Calculated properties

Calculations on a single In adatom on bare β-Mo2N(001) with rev-vdW-DF2 yield a distance to the nearest N atom (at the easiest hop's saddle) of 2.59 Å, a height above the clean surface's outermost atom (at the easiest hop's saddle) of 2.13 Å, a Bader charge (at the easiest hop's saddle) of 0.18 e and a magnitude of its Hirshfeld spin moment (at the easiest hop's saddle) of 0.00 μB.
With r2SCAN+rVV10, we obtain for a single In adatom on bare AlN(10-10) a distance to the nearest N atom (at its lowest site) of 2.32 Å, a height above the clean surface's outermost atom (at its lowest site) of 2.11 Å, a Bader charge (at its lowest site) of 0.26 e and a magnitude of its Hirshfeld spin moment (at its lowest site) of 0.48 μB.